First-principles data

1. hexagonal MoN₂Zr [#187]: GW (G0W0@PBE) (remark: doubtful) ⟨v_F⟩ 2.218 10⁵ m/s
2. monoclinic AsC₄Nb₆P₃Ti₂ [#8]: PBEsol ΔE_f -0.9 eV per atom
3. trigonal S₄SeTeTi₃ [#156]: rev-vdW-DF2 mean atomic volume 20 Å^3/atom
4. TiW2CrN4 [P-6m2]: HSE06 calculated band-gap energy 0.0 eV
5. tetragonal Pt₃RuSi₄Sr₂ [#115]: PBEsol lowest zone-center optical phonon frequency (negative if imaginary) 70.31 cm-1
6. trigonal AgCl₆CoNa₂ [#164]: r2SCAN mean atomic volume 26 Å^3/atom
7. tetragonal ordered Cd₀.₆Zn₀.₄Te [#119]: LDA lowest zone-center optical phonon frequency (negative if imaginary) 21.66 cm-1
8. orthorhombic MoS₄Sn [#51], +1.6% equibiaxial strain in (010): rev-vdW-DF2 unit cell dimension a 10.92 angstrom, b 3.375 angstrom, unit-cell edge length c 6.671 angstrom, D_calc 4.634 g/cm3, average nearest-neighbor distance 2.454 angstrom, minimum distance from S to its nearest neighbors 2.371 angstrom
9. rhombohedral AgF₆Na₂Tl [#146]: HSE06 mean atomic volume 15 Å^3/atom
10. tetragonal NdSbSc [#139]: PET-OMat-S (machine-learned potential) ΔE_f -0.9 eV per atom
11. KNaPH [P3m1]: PET-OMat-S (machine-learned potential) lowest zone-center optical phonon frequency (negative if imaginary) 72.62 cm-1
12. orthorhombic Co₂NiRu₃ [#38], +3% equibiaxial strain in (100): r2SCAN density of states N(E) averaged over approximately E_F ± 0.2 eV 1.094 states/eV per atom, spin polarization around the Fermi energy -6.99 %, largest single-site spin moment (m_max) 1.895 μB, E(ε) − E(0) 29.21 meV atom⁻¹, mean in-plane stress (negative in compression) 11.69 GPa